Simulation summary

According to HSE06 on r2SCAN geometries, an In atom (with a share of the trapped electrons; neighbours O at 2.17, 2.22, 2.24 and 2.52 Å; nearest metal Zn at 2.82 Å; 1.39 Å from the defect) at an O vacancy (charge 0; the missing O was bonded to 2 In and 2 Zn; nearest metals In at 1.4 Å, Zn at 2.1 Å, In at 2.7 Å, Zn at 3.2 Å and Zn at 3.3 Å) in amorphous indium-zinc oxide (1:3 In:Zn) (remark: such values missed their lab check, which had only other elements; a learned potential made the glass; includes a lasting rearrangement of the glass) has an indium-115 quadrupolar coupling C_Q of -263 MHz and an asymmetry parameter of the nuclear quadrupole interaction of 0.51. At the r2SCAN level, an In atom (bonded to 5 O; to 6 O without the defect; 2.63 Å from the defect) at an O vacancy (charge 0; the missing O was bonded to 3 In and 1 Ga; nearest metals In at 1.7 Å, Ga at 1.7 Å, In at 2.6 Å, In at 2.8 Å and In at 3.5 Å) in amorphous phase of In-Ga-Zn-O with 3:1:1 cation stoichiometry (remark: such values missed their lab check, which had only other elements; a learned potential made the glass) shows an indium-115 quadrupolar coupling C_Q of -278 MHz and an asymmetry parameter of the nuclear quadrupole interaction of 0.31. At the HSE06 on r2SCAN geometries level, an In atom (with a share of the trapped electrons; neighbours O at 2.14, 2.16, 2.21 and 2.21 Å; H at 2.37 Å; nearest metal In at 3.00 Å; 2.37 Å from the defect) at an O vacancy holding one H (charge -1; as H on metal; the missing O was bonded to 2 In and 2 Zn; nearest metals Zn at 1.9 Å, Zn at 2.0 Å, In at 2.2 Å, In at 2.4 Å and Zn at 3.3 Å) in amorphous indium-zinc oxide (1:2 In:Zn) (remark: such values missed their lab check, which had only other elements; a learned potential made the glass; it may ionize in a larger cell; metals trap two of the electrons, and in HSE06 such forms are almost never as stable as charge +1) shows an indium-115 quadrupolar coupling C_Q of 226 MHz and an asymmetry parameter of the nuclear quadrupole interaction of 0.16. At the r2SCAN level, an In atom (bonded to 6 O; 3.93 Å from the defect) at an O vacancy holding one H (charge +1; as H on metal; the missing O was bonded to 3 In and 1 Zn; nearest metals In at 2.1 Å, In at 2.2 Å, Zn at 2.4 Å, In at 2.8 Å and In at 3.4 Å) in amorphous phase of In-Ga-Zn-O with 10:1:1 cation stoichiometry (remark: such values missed their lab check, which had only other elements; a learned potential made the glass) shows an indium-115 quadrupolar coupling C_Q of -300 MHz and an asymmetry parameter of the nuclear quadrupole interaction of 0.39. At the HSE06 on r2SCAN geometries level, an In atom (bonded to 6 O; 3.92 Å from the defect) at an O vacancy holding one H (charge +1; as H on metal; the missing O was bonded to 1 In, 1 Ga and 1 Zn; nearest metals Ga at 1.7 Å, Zn at 2.1 Å, In at 2.3 Å, Zn at 2.8 Å and Zn at 3.0 Å) in glassy InGaZnO4 (remark: such values missed their lab check, which had only other elements; a learned potential made the glass) shows an indium-115 quadrupolar coupling C_Q of -211 MHz. According to HSE06 on r2SCAN geometries, an In atom (bonded to 5 O; to 6 O without the defect; 2.65 Å from the defect) at an O vacancy (charge +2; the missing O was bonded to 1 In, 1 Ga and 2 Zn; nearest metals Zn at 2.3 Å, In at 2.7 Å, Zn at 2.7 Å, Ga at 2.9 Å and Ga at 3.3 Å) in amorphous phase of In-Ga-Zn-O with 3:1:2 cation stoichiometry (remark: such values missed their lab check, which had only other elements; a learned potential made the glass) has an indium-115 quadrupolar coupling C_Q of 236 MHz. According to HSE06 on r2SCAN geometries, an In atom (bonded to 5 O; 2.98 Å from the defect) at interstitial H (charge -1; as a hydroxyl; nearest metals Zn at 2.0 Å, In at 2.4 Å, In at 2.7 Å, In at 2.7 Å and In at 3.0 Å) in amorphous indium-zinc oxide (1:1 In:Zn) (remark: such values missed their lab check, which had only other elements; a learned potential made the glass; metals trap two of the electrons, and in HSE06 such forms are almost never as stable as charge +1) has an indium-115 quadrupolar coupling C_Q of 174 MHz. At the r2SCAN level, an In atom (with a share of the trapped electrons; neighbours O at 2.13, 2.14, 2.16, 2.31 and 2.61 Å; nearest metal In at 2.96 Å; 3.09 Å from the defect) at interstitial H (charge -1; as a hydroxyl; nearest metals In at 2.4 Å, In at 2.5 Å, Ga at 2.8 Å, In at 2.9 Å and In at 3.0 Å) in amorphous indium-gallium oxide (1:1 In:Ga) (remark: such values missed their lab check, which had only other elements; a learned potential made the glass; it may ionize in a larger cell; metals trap two of the electrons, and in HSE06 such forms are almost never as stable as charge +1; includes a lasting rearrangement of the glass) shows an indium-115 quadrupolar coupling C_Q of 242 MHz and an asymmetry parameter of the nuclear quadrupole interaction of 0.42.